Computed values

| formula | space group | case | method | remark | energy of formation [eV per atom] | measured |
|---|---|---|---|---|---|---|
| Sc2Te3 | Fddd, No. 70 | - | r2SCAN | - | -1.5 | - |
| SrTeO4 | P2/c, No. 13 | - | r2SCAN | - | -1.9 | - |
| BaMgAgGa | R3m, No. 160 | - | TM | doubtful: it includes the strain energy of another functional's geometry | -0.2 | - |
| Cs4RbCuSb2 | R-3m, No. 166 | - | r2SCAN | - | -0.5 | - |
| CoNi3Cu10 | C2, No. 5 | - | r2SCAN | - | 0.1 | - |
| Ta3Nb5Co8 | Cm, No. 8 | - | MACE-MPA-0 (machine-learned potential) | - | -0.2 | - |
| PdPtNiTe6 | P312 | - | SevenNet-0 (machine-learned potential) | - | -0.4 | - |
| Ti3Te | Pm-3n, No. 223 | - | LDA+SOC | doubtful: it includes the strain energy of another functional's geometry | -0.4 | - |
| BaAl2Po4 | I422 | - | PBEsol | - | -0.6 | - |
| CdTaNbO6 | Cm, No. 8 | - | PBEsol | - | -2.5 | - |
| MgBe2Se3 | Cc | - | r2SCAN | - | -1.1 | - |
| Ba2Au6Tl3In3 | Pm, No. 6 | - | r2SCAN | - | -0.5 | - |
| Ag6Cu3Al2In | C2/m, No. 12 | - | r2SCAN+D3(BJ)-ATM | doubtful: it includes the strain energy of another functional's geometry | 0.0 | - |
| SrSc2S3O | Cmc21 | - | r2SCAN | - | -2.6 | - |
| Zn12SiGe5O24 | P1, No. 1 | - | HSE06 | doubtful: it includes the strain energy of another functional's geometry | -1.8 | - |
| Sr4Zn2SbP3 | Cm | - | HSE06 | - | -1.0 | - |
| La2NiAgZn | P21/m, No. 11 | - | mBEEF | doubtful: it includes the strain energy of another functional's geometry | -0.4 | - |
| Rb3TiCl6 | R-3, No. 148 | - | r2SCAN+D3(BJ)-ATM | doubtful: it includes the strain energy of another functional's geometry | -2.2 | - |
| VSnS4 | Imma, No. 74 | - | MACE-MPA-0 (machine-learned potential) | - | -0.6 | - |
| MnFeNi6 | P4/mmm, No. 123 | - | LDA | doubtful: it includes the strain energy of another functional's geometry | 0.0 | - |
| Y2FeAl6 | Fm-3m, No. 225 | - | LDA | doubtful: it includes the strain energy of another functional's geometry | -0.5 | - |
| Ca3Al2O6 | I4/mmm, No. 139 | - | PBEsol | - | -3.1 | Ca3Al2O6 (Pa-3): formation enthalpy = -3561 kJ/mol, or -3.355 eV/atom (298 K) |
| ilmenite-type SnTiO3 | R-3, No. 148 | 2D sheet, 1L | rVV10 | - | -2.5 | - |
| BaSrCd2Sb2Br2 | P2/m, No. 10 | - | PBEsol | - | -1.2 | - |
| BeAg2SnS4 | I-4 | - | r2SCAN | - | -0.6 | - |
| RbScHgF6 | P312, No. 149 | - | LDA | doubtful: it includes the strain energy of another functional's geometry | -3.1 | - |
| CoIr7Ge8 | R3 | - | SevenNet-0 (machine-learned potential) | - | -0.3 | - |
| ZrAuAl2 | Cmcm, No. 63 | - | r2SCAN+SOC | doubtful: it includes the strain energy of another functional's geometry | -0.6 | - |
| SrZnC2O6 | R-3, No. 148 | - | HSE06 | - | -1.9 | - |
| TiRh2Al | I4/mmm, No. 139 | - | mBEEF | doubtful: it includes the strain energy of another functional's geometry | -1.2 | - |
| BaIrPtO6 | P312, No. 149 | - | PBEsol | - | -1.2 | - |
| Zr5Ru4Cu | P4/mmm | - | BEEF-vdW | doubtful: it includes the strain energy of another functional's geometry | -0.6 | - |